First-principles data

compound, space group, system, method, remark, m_e* [m0]
RbAlO2, Fd-3m, -1.5% biaxial strain in the (110) plane, LDA, -, 0.38
trigonal Al3PAs2, P3m1, -, WC, -, 0.31
K2NiCl4, P4/mmm, -, optB88-vdW, doubtful, 1.83
W2Se3Te, -, sheet, WC, -, 0.42
tetragonal Zn3CdS2Te2, P-4m2, ε_biax = -0.8% in the (001) plane, LDA, -, 0.10
rhombohedral PbCaF4, R-3m, -, WC, -, 0.58
trigonal AlGaN2, P3m1, ε_biax = +2% in the (0001) plane, PBE+D3(BJ), -, 0.23
tetragonal HfTiPb2O6, P4/mmm, -, GGA-PBEsol, doubtful, 0.73
monoclinic Al3ScO6, Cm, with the lattice vectors of GaAl3O6, LDA, -, 0.48
trigonal Mo4SSe7, P3m1, ε_biax = +0.5% in the (0001) plane, PBE+D3(BJ), doubtful, 0.62
BaCaHf2O6, I-42m, -, optB86b-vdW, -, 0.83
orthorhombic TaPb2ScO6, Pmm2, -1% uniaxial deformation along [100], mBJ, -, 0.39
tetragonal aluminum orthoniobate, I41/a, -, r²SCAN, -, 1.91
monoclinic GaAlCs2S4, C2, -, GGA-PBEsol, -, 0.36
rhombohedral GaTlZnO4, R3m, -2% uniaxial deformation along [11-20], GGA-PBE, -, 0.11
orthorhombic SnZrPb2O6, Pmm2, ε_biax = -1% in the (001) plane, optB88-vdW, -, 0.50